First-principles data

crystal	space group	system	functional	remark	result
half-Heusler IrTiAs	-	at 4 GPa	DD-r2SCANH	-	computed direct gap E_g,dir 1.708 eV
SrCdSn2O6	R3	-	HSE06	doubtful: it includes the strain energy of another functional's geometry	E_mix (ref. CdSnO3 and SrSnO3, both R-3) -1.465 meV per atom
PdSiGe	Pmn2_1, #31	-	LDA	-	atomic volume 16.2 Å3/atom
YSeI	Pmmn	-2% biaxial strain in the (001) plane	optB88-vdW	-	energy difference ΔE with respect to the unstrained lattice 7.369 meV per atom; mean in-plane stress σ_∥ (positive = tensile) -1.693 GPa
FeMn2Ge	F-43m, #216	-	HSE03	-	net magnetic moment μ 2.80 μ_B/atom
ordered In0.2Al0.8Sb0.2As0.8	Imm2, #44	+1% (001) biaxial strain	TM	-	energy difference ΔE with respect to the unstrained lattice 1.400 meV per atom; mean in-plane stress σ_∥ (positive = tensile) 0.909 GPa
YCo2P2	I4/mmm	-2.4% biaxial strain in the (100) plane	AM05	-	DOS within ~0.2 eV of E_F 0.554 states/eV per atom; spin polarisation near the Fermi level -17.98 %; max. atomic spin moment m_s 0.565 μ_B
GaNaFr2F6	Fm-3m, #225	-	HSE06	-	formation energy -2.86 eV/atom
TaNbPd	P4/nmm	-	optB88-vdW	-	DOS within ~0.4 eV of E_F 0.772 states/eV per atom
ZrB	Cmcm, #63	-	r²SCAN	without LO-TO splitting	top zone-centre optical mode 610 cm-1
Pt2Ta	Cmcm, #63	-	PBEsol	-	e-ph coupling constant 0.351; electronic mean free path at T = 300 K 8.076 nm
BaEu4Ca	P4/mmm	-	r²SCAN	-	formation energy -0.01 eV/atom
tetragonal Pt2Si	-	-	HISS	without LO-TO splitting	top zone-centre optical mode 338 cm-1
Sc3TiRh2	P4mm	-	MS-B86bl	-	DOS within ~0.2 eV of E_F 1.266 states/eV per atom
Zr2WTi3	R-3m	-	r2SCAN+rVV10+SOC	-	DOS within ~0.2 eV of E_F 1.605 states/eV per atom
HfTeH2	R3m	-	HSE06	-	computed direct gap E_g,dir 1.343 eV
Cs2V2TeSSe4	P1	-	PET-MAD-S 1.6 (machine-learned potential)	without LO-TO splitting	top zone-centre optical mode 447 cm-1
CsHSe	Pm, #6	-	LDA	-	computed band-gap energy 2.14 eV
ordered SrBr1.75Cl0.25	Pm, #6	-	r²SCAN	-	formation energy -2.58 eV/atom
Ag2LuLiP2	P-3m1, #164	-	r²SCAN	doubtful: the gap is so narrow that the bands may be inverted	electron effective mass 0.22 mₑ
Hf2LaNaO6	R3, #146	-	PBEsol	-	density 7.733 g/cm3; mean nearest-neighbour (NN) spacing 2.120 Å; cell parameter a 5.700 Å; mean nearest-neighbour (NN) distance of hafnium for a coordination number of 6 2.077 Å
Rb2SiP2	Ibam	on the lattice of K2SiP2	r2SCAN0	-	computed direct gap E_g,dir 3.505 eV
In2K3I5	C2/m, #12	-	rev-vdW-DF2	doubtful: it includes the strain energy of another functional's geometry	formation energy -1.32 eV/atom
Mo2TiVTe8	Pmm2, #25	-	r2SCAN+rVV10	-	density 6.987 g/cm3; mean nearest-neighbour (NN) spacing 2.721 Å; cell parameter a 3.590 Å; b 13.74 Å; lattice parameter c 6.317 Å; average nearest-neighbor distance at the 6-coordinate V site 2.710 Å
In2Ag3Cu	P1, #1	-	PET-OMat-S (machine-learned potential)	-	atomic volume 18.5 Å3/atom
BaMg2SbBi	P3m1	-	GLLB-SC	-	m_h* (harmonic average over directions) 0.232 mₑ
ordered Sc0.25Ga0.5Al0.25N	Cmmm, #65	+3% biaxial strain in (010), no Poisson relaxation	PBEsol	-	energy difference ΔE with respect to the unstrained lattice 23.78 meV per atom; mean in-plane stress σ_∥ (positive = tensile) 12.70 GPa
Ga2YSr	Amm2, #38	-	WC	-	atomic volume 26.4 Å3/atom
CuAu4	I4/mmm, #139	-	HSE06	-	DOS within ~0.2 eV of E_F 0.245 states/eV per atom
ordered MgHf0.5Zr1.5In3	I4mm, #107	-	PBEsol	without LO-TO splitting	top zone-centre optical mode 228 cm-1
BiIn2YSeS3	Pm, #6	-	PBEsol	-	compression modulus 42 GPa
Bi3Pb6IBr2	C2/m, #12	-	r²SCAN	-	computed band-gap energy 0.00 eV